transition-state theory on rev-vdW-DF2//r2SCAN+rVV10 gives benzoic acid adsorbed on a-SiO₂ slab with 4.1 surface OH per nm² (surface cell area 1.45 nm²) (remark: not checked against measurements; one patch of a glass that a learned potential made; the slab has a lower form) a Arrhenius activation energy of molecular desorption (250 °C) of 1.26 eV, a log10 of the rate constant of molecular desorption in s⁻¹ (150 °C) of 4.2, a log10 of the rate constant of molecular desorption in s⁻¹ (250 °C) of 7.1, a log10 of the rate constant of molecular desorption in s⁻¹ (350 °C) of 9.0 and a log10 of the rate constant of molecular desorption in s⁻¹ (450 °C) of 10.4.
transition-state theory on r2SCAN+rVV10 predicts that phenylphosphonic acid adsorbed on Ru (0001), bare (surface cell area 1.01 nm²) has a Arrhenius activation energy of molecular desorption (250 °C) of 3.89 eV, a log10 of the prefactor of molecular desorption in s⁻¹ (250 °C) of 19.5, a log10 of the rate constant of molecular desorption in s⁻¹ (150 °C) of -26.9, a log10 of the rate constant of molecular desorption in s⁻¹ (250 °C) of -18.0, a log10 of the rate constant of molecular desorption in s⁻¹ (350 °C) of -12.0 and a log10 of the rate constant of molecular desorption in s⁻¹ (450 °C) of -7.7.
transition-state theory on ωB97M-V//r2SCAN+rVV10 predicts that bis(cyclopentadienyl)dimethylhafnium adsorbed on a full inhibitor layer of acetylacetone (enol) (bound by Hacac + NH2* → C5H7O2* + NH3; 3.4 per nm²) on a-Si₃N₄ surface bearing 4.3 NH₂ groups and 4.3 NH groups per nm² (surface cell area 1.16 nm²) (remark: not checked against measurements; one patch of a glass that a learned potential made; the slab has a lower form; with estimated vibrations) has a Arrhenius activation energy of molecular desorption (250 °C) of 0.74 eV, a log10 of the rate constant of molecular desorption in s⁻¹ (150 °C) of 8.9, a log10 of the rate constant of molecular desorption in s⁻¹ (250 °C) of 10.7 and a log10 of the rate constant of molecular desorption in s⁻¹ (350 °C) of 11.8.
transition-state theory on optB88-vdW//r2SCAN+rVV10 predicts that pentakis(dimethylamido)tantalum adsorbed on a full inhibitor layer of aniline (bound by aniline → C6H6N* + ½ H2; 2.0 per nm²) on W (110), bare (surface cell area 1.48 nm²) (remark: not checked against measurements; with estimated vibrations) has a Arrhenius activation energy of molecular desorption (250 °C) of 1.15 eV, a log10 of the rate constant of molecular desorption in s⁻¹ (150 °C) of 5.9, a log10 of the rate constant of molecular desorption in s⁻¹ (250 °C) of 8.5 and a log10 of the rate constant of molecular desorption in s⁻¹ (350 °C) of 10.3.
transition-state theory on rev-vdW-DF2//r2SCAN+rVV10 predicts that bis(ethylcyclopentadienyl)ruthenium adsorbed on a full inhibitor layer of acetylacetone (enol) (bound by Hacac + OH* → C5H7O2* + H2O; 3.6 per nm²) on a-Al₂O₃ slab with 7.2 surface OH per nm² (surface cell area 1.11 nm²) (remark: not checked against measurements; crowded by its periodic images; one patch of a glass that a learned potential made; the slab has a lower form; with estimated vibrations) has a Arrhenius activation energy of molecular desorption (250 °C) of 0.55 eV, a log10 of the rate constant of molecular desorption in s⁻¹ (150 °C) of 11.7 and a log10 of the rate constant of molecular desorption in s⁻¹ (250 °C) of 13.0.
transition-state theory on rev-vdW-DF2//r2SCAN+rVV10 predicts that CF3COOH adsorbed on a-HfO₂ slab with 6.7 surface OH per nm² (surface cell area 1.19 nm²) (remark: not checked against measurements; one patch of a glass that a learned potential made) has a Arrhenius activation energy of molecular desorption (250 °C) of 0.95 eV, a log10 of the rate constant of molecular desorption in s⁻¹ (150 °C) of 6.9, a log10 of the rate constant of molecular desorption in s⁻¹ (250 °C) of 9.1, a log10 of the rate constant of molecular desorption in s⁻¹ (350 °C) of 10.5 and a log10 of the rate constant of molecular desorption in s⁻¹ (450 °C) of 11.6.